Simulation summary

Task: estimate the PBE+D3(BJ) result for S_Se (next to 2 Hf and 1 Sn) in HfSe4Sn (space group P2/m, no. 10) (substitution level 1/16).
Answer: lattice parameter a 5.991 angstrom, cell parameter along the b axis 3.754 angstrom, unit cell dimension c 6.666 angstrom, average bond length at the dopant site (3 nearest neighbors) 2.588 angstrom and volume change per atom -0.621 %

Task: estimate the DFT-PBEsol result for the (100) surface of GeSiO4 (space group P-421m) (6.5 Å film).
Answer: EA 5.43 eV

Q: What does DFT-r2SCAN give for neutral V_Ni in Ni2Sc (space group Fd-3m, no. 227) (24-atom simulation cell, Ni-rich chemical potentials)?
A: The defect formation energy is 2.26 eV.

Task: estimate the DFT-r2SCAN result for Bi2Ni3Sn2(001) (space group C2/m, no. 12) (5.2 Å slab).
Answer: nearest-neighbor distance averaged over all atoms 2.581 angstrom, separation of the film's two opposite outermost atomic planes 3.758 angstrom and minimum distance between any two atoms 2.528 angstrom

Task: estimate the DFT-PBEsol result for the (11-20) surface of MnFe3 (space group P-6m2) (6.1 Å film) (remark: doubtful).
Answer: theoretical bandgap 0.00 eV

Q: What does SevenNet-0 (machine-learned potential) give for Br3CdCl3Cs2Pb (space group Pmmm, no. 47)?
A: The Debye temperature Θ_D from the average sound velocity is 144.8 K.

Q: What does rev-vdW-DF2 give for a sheet of AlCl4Cr3O4 (space group Amm2, no. 38) (thickness 1 layer)?
A: The nearest-neighbor distance averaged over all atoms is 2.073 angstrom, the vertical distance between the top and bottom atoms is 5.067 angstrom, the lattice parameter a is 3.813 angstrom and the cell parameter along the b axis is 6.344 angstrom.

Q: What does DFT-PBEsol give for neutral V_Ga in Ga2Li3 (space group R-3m, no. 166) (35-atom simulation cell)?
A: The average outward relaxation of the first-neighbor shell around the defect is -0.154 angstrom and the largest host-atom relaxation distance is 2.215 angstrom.